Formula & Case & Functional & Remark & Result \\
\hline
second transition state in the aqueous cleavage of the Si-C bond of Si(OSiH3)3-CH3 (a cluster model of a low-k organosilicate) by OH⁻ & 3 further explicit waters, etchant at 1 mol/L, associative path; at this point: Si-C breaks and H transfer & B3LYP-D4/C-PCM & - & length of the Si–C bond to the leaving group 2.581 Å; magnitude of the imaginary frequency ν‡ 713 cm⁻¹ \\
first transition state in the aqueous cleavage of the Si-C bond of Si(OH)3-C2H5 (a cluster model of a low-k film, as made or after a plasma) by OH⁻ & 3 further explicit waters, etchant at 1 mol/L, associative path; at this point: Si-O forms & B3LYP-D4/C-PCM & - & length of the Si–C bond to the leaving group 1.872 Å; magnitude of the imaginary frequency ν‡ 195 cm⁻¹; d(Si–O) of the forming bond 2.330 Å; forming bond–leaving group bond angle 85 deg \\
transition state of the gas-phase reaction HfCpCl3 + cyclo[CH2SiH2CH2SiH2] → Hf(CH2SiH2CH2SiH2(cyclo[CHCHCHCHCH]))Cl3 & singlet path; second reactant: a molecular model of a carbosilane ring of two Si; surface modeled: a low-k organosilicate & ωB97X-D3(BJ) & another of the model's groups binds in the highest saddle, which may lie too low & bond-forming Si···C distance 2.47 Å; Mayer bond order (MBO) of the Si–C bond being formed 0.31 \\
gaseous SiPh4 & - & PBE0-D3(BJ) & - & d(Si-C), centre to ligand 1.873 Å; intrinsic atomic orbital (IAO) charge of the central Si atom 1.08 e; QTAIM charge on the central Si 2.85 e \\
gas-phase ligand exchange SiH3N(CH3)2 + Al(C2H5)3 → SiH3CH2CH3 + Al(N(CH3)2)(C2H5)2 & - & ωB97X-D3(BJ) & - & Si-C distance (new bond, first product) 1.87 Å; Si-C Mayer BO (bond formed, product 1) 1.06; Hirshfeld stockholder charge on the first product's silicon atom 0.30 e; length of the new aluminum–nitrogen bond in the second reaction product 1.78 Å; BO_Mayer(Al–N) of the new bond in product 2 1.15; Hirshfeld charge of the aluminum atom in the second product 0.55 e \\
intermediate in the aqueous oxidation of the Si-C bond of SiF3-CH3 (a cluster model of a low-k organosilicate) by H2O2 & 3 further explicit waters, etchant at 1 mol/L, multistep oxidation; at this point: adduct & B3LYP-D4/C-PCM & - & length of the Si–C bond to the leaving group 1.863 Å; internuclear separation R(Si–O) of the new bond 1.846 Å; angle θ between the newly formed bond and the bond to the leaving group (LG) 89 deg \\
post-reaction complex of the ligand exchange Ni(CH2CHCH2)2 + Si2H6 → NiH(CH2CHCH2) + CH2CHCH2SiH2SiH3 in the gas phase & in the singlet electronic state & ωB97X-D3(BJ) & - & d(Si–C) for the bond formed by the reaction 1.90 Å; Mayer bond index of the Si-C bond that the reaction creates 1.01 \\
gaseous SiMe3(NHSiMe3) & name: hexamethyldisilazane (HMDS) & ωB97X-D3(BJ) & - & distance between the central Si atom and a coordinating C atom 1.873 Å; distance between the central Si atom and a coordinating N atom 1.732 Å; smallest C-Si-C angle (at the central atom) 108 degrees; largest C-Si-C angle (at the central atom) 110 degrees; smallest C-Si-N angle (at the central atom) 108 degrees; largest C-Si-N angle (at the central atom) 112 degrees \\
second intermediate in the aqueous cleavage of the Si-C bond of Si(CH2SiH3)2F-CH2SiH3 (a cluster model of SiC or SiCO) by water & 3 further explicit waters, in pure water, associative path; at this point: adduct & B3LYP-D4/C-PCM & - & length of the Si–C bond to the leaving group 1.966 Å; internuclear separation R(Si–O) of the new bond 1.748 Å; angle θ between the newly formed bond and the bond to the leaving group (LG) 91 deg \\
the second transition state in the aqueous cleavage of the Si-C bond of Si(OH)3-CH2NH2 (a cluster model of a low-k film, as made or after a plasma) by HF & 3 further explicit waters, etchant at 1 mol/L, associative path; at this point: Si-C breaks and H transfer & B3LYP-D4/C-PCM & - & length of the Si–C bond to the leaving group 2.744 Å; magnitude of the imaginary frequency ν‡ 359 cm⁻¹ \\
gaseous Si(CH2Ph)(NMe2)3 & - & PBE0-D3(BJ) & - & d(Si-C), centre to ligand 1.892 Å; d(Si-N), centre to ligand 1.719 Å; intrinsic atomic orbital (IAO) charge of the central Si atom 1.42 e; QTAIM charge on the central Si 3.08 e \\
the second transition state in the aqueous cleavage of the Si-C bond of Si(OH)3-CH2CH2SiH3 (a cluster model of SiC or SiCO) by HF & 3 further explicit waters, etchant at 1 mol/L, associative path; at this point: Si-C breaks and 2 H transfers & B3LYP-D4/C-PCM & - & length of the Si–C bond to the leaving group 2.146 Å; magnitude of the imaginary frequency ν‡ 1338 cm⁻¹ \\
the first transition state in the aqueous cleavage of the Si-C bond of Si(OSiH3)3-CH3 (a cluster model of a low-k organosilicate) by OH⁻ & 3 further explicit waters, etchant at 1 mol/L, associative path; at this point: Si-O forms & B3LYP-D4/C-PCM & - & length of the Si–C bond to the leaving group 1.853 Å; magnitude of the imaginary frequency ν‡ 136 cm⁻¹; d(Si–O) of the forming bond 2.469 Å; forming bond–leaving group bond angle 83 deg \\
first transition state in the aqueous cleavage of the Si-C bond of Si(OH)3-C≡CH (a cluster model of a low-k film, as made or after a plasma) by HF & 3 further explicit waters, etchant at 1 mol/L, associative path; at this point: Si-F forms and 2 H transfers & B3LYP-D4/C-PCM & - & length of the Si–C bond to the leaving group 1.839 Å; magnitude of the imaginary frequency ν‡ 153 cm⁻¹; d(Si–F) of the forming bond 2.094 Å; forming bond–leaving group bond angle 83 deg \\
gaseous SiMe(OMe)3⁺ & doublet, cation of: trimethoxy(methyl)silane & ωB97X-D3(BJ) & - & distance between the central Si atom and a coordinating C atom 1.817 Å; min. Si-O distance (centre to ligand) 1.595 Å; longest Si(center)–O(ligand) distance 1.685 Å; smallest C–Si–O bond angle 112 deg; ∠(C–Si–O)_max 121 deg; smallest ∠(O–Si–O) 88 deg \\
gaseous SiEt(NMe2)3 & name: tris(dimethylamino)(ethyl)silane & ωB97X-D3(BJ) & - & distance between the central Si atom and a coordinating C atom 1.875 Å; distance between the central Si atom and a coordinating N atom 1.728 Å; smallest C–Si–N bond angle 108 deg; ∠(C–Si–N)_max 113 deg; smallest ∠(N–Si–N) 105 deg; largest nitrogen–silicon–nitrogen bond angle 117 deg \\
gaseous SiMe2(NCO) & name: (isocyanato)dimethylsilicon & ωB97X-D3(BJ) & - & distance between the central Si atom and a coordinating C atom 1.872 Å; silicon–nitrogen distance 1.732 Å; angle C-Si-C 112 deg; θ_C-Si-N 108 deg \\
TS of the ligand exchange Rh(CH2CHCH2)3(g) + SiCl4(g) → Rh(CH2CHCH2)2Cl(g) + SiCl3CH2CHCH2(g) & reaction path with spin multiplicity 1 & ωB97X-D3(BJ) & - & bond-forming Si···C distance 2.63 Å; Mayer bond order (MBO) of the Si–C bond being formed 0.32 \\
post-reaction complex of the ligand exchange Al(C2H5)3 + Si2H6 → AlH(C2H5)2 + CH3CH2SiH2SiH3 in the gas phase & in the singlet electronic state & ωB97X-D3(BJ) & - & d(Si–C) for the bond formed by the reaction 1.87 Å; Mayer bond index of the Si-C bond that the reaction creates 1.10 \\
gaseous SiMe2(NC4H8) & name: dimethyl(pyrrolidino)silicon & ωB97X-D3(BJ) & - & distance between the central Si atom and a coordinating C atom 1.882 Å; silicon–nitrogen distance 1.730 Å; angle C-Si-C 110 deg; θ_C-Si-N 108 deg \\
gaseous SiMe3(SiMe3) & - & PBE0-D3(BJ) & - & d(Si-C), centre to ligand 1.883 Å; Si-Si distance (centre to ligand) 2.349 Å; intrinsic atomic orbital (IAO) charge of the central Si atom 0.86 e \\
gaseous SiMe3(OPh) & name: trimethyl(phenoxy)silane & ωB97X-D3(BJ) & - & distance between the central Si atom and a coordinating C atom 1.866 Å; silicon–oxygen distance 1.673 Å; smallest ∠(C–Si–C) 110 deg; largest carbon–silicon–carbon bond angle 112 deg; smallest C–Si–O bond angle 105 deg; ∠(C–Si–O)_max 109 deg \\
transition state in the aqueous cleavage of the Si-C bond of Si(CH3)2(OH)-CH3 (a cluster model of a low-k organosilicate) by HF2⁻ & 3 further explicit waters, etchant at 1 mol/L, direct path with no adduct; at this point: Si-F forms, Si-C breaks and H transfer & B3LYP-D4/C-PCM & - & length of the Si–C bond to the leaving group 2.233 Å; magnitude of the imaginary frequency ν‡ 903 cm⁻¹; d(Si–F) of the forming bond 1.808 Å; forming bond–leaving group bond angle 173 deg \\
gaseous Si(nBu)Cl3⁺ & doublet, cation of: butyltrichlorosilane & ωB97X-D3(BJ) & - & distance between the central Si atom and a coordinating C atom 2.073 Å; distance between the central Si atom and a coordinating Cl atom 1.988 Å; smallest C–Si–Cl bond angle 101 deg; ∠(C–Si–Cl)_max 105 deg; smallest ∠(Cl–Si–Cl) 114 deg; largest chlorine–silicon–chlorine bond angle 115 deg \\
intermediate in the aqueous cleavage of the Si-C bond of SiF-CH2 at a corner of the cage Si4(CH2)6, whose other corners bear H (a cluster model of SiC) by OH⁻ & 3 further explicit waters, etchant at 1 mol/L, associative path; at this point: adduct & B3LYP-D4/C-PCM & - & length of the Si–C bond to the leaving group 1.980 Å; internuclear separation R(Si–O) of the new bond 1.740 Å; angle θ between the newly formed bond and the bond to the leaving group (LG) 92 deg \\
gaseous Si(CH2SiMe3)F3 & name: trifluoro(trimethylsilylmethyl)silane & ωB97X-D3(BJ) & - & distance between the central Si atom and a coordinating C atom 1.817 Å; distance between the central Si atom and a coordinating F atom 1.587 Å; smallest C-Si-F angle (at the central atom) 112 degrees; largest C-Si-F angle (at the central atom) 113 degrees; smallest F-Si-F angle (at the central atom) 106 degrees; largest F-Si-F angle (at the central atom) 107 degrees \\
first intermediate in the aqueous cleavage of the Si-C bond of SiF3-CH3 (a cluster model of a low-k organosilicate) by HF2⁻ & 6 further explicit waters, etchant at 1 mol/L, associative path; at this point: adduct & B3LYP-D4/C-PCM & - & length of the Si–C bond to the leaving group 1.860 Å \\
gaseous Si(CF3)Cl3 & name: trichloro(trifluoromethyl)silane & ωB97X-D3(BJ) & - & silicon–carbon distance 1.924 Å; distance between the central Si atom and a coordinating Cl atom 2.013 Å; θ_C-Si-Cl 108 deg; angle Cl-Si-Cl 111 deg \\
pre-reaction complex of the gas-phase reaction Al(CH3)3 + SiCl(OSiH3)3 → Al(CH3)2Cl + Si(CH3)(OSiH3)3 & singlet; second reactant: a molecular model of a chloride; surface modeled: silica & ωB97X-D3(BJ) & - & d(Si–C) for the bond formed by the reaction 3.39 Å; Mayer bond index of the Si-C bond that the reaction creates 0.03 \\
first transition state in the aqueous cleavage of the Si-C bond of Si(OH)3-CH2Cl (a cluster model of a low-k film, as made or after a plasma) by water & 3 further explicit waters, in pure water, associative path; at this point: Si-O forms & B3LYP-D4/C-PCM & - & length of the Si–C bond to the leaving group 1.887 Å; magnitude of the imaginary frequency ν‡ 122 cm⁻¹; d(Si–O) of the forming bond 2.300 Å; forming bond–leaving group bond angle 79 deg \\
gaseous SiMe2(NiPr2)⁻ & singlet, anion of: (diisopropylamido)dimethylsilicon & ωB97X-D3(BJ) & - & distance between the central Si atom and a coordinating C atom 1.949 Å; silicon–nitrogen distance 1.821 Å; angle C-Si-C 97 deg; smallest C–Si–N bond angle 100 deg; ∠(C–Si–N)_max 101 deg \\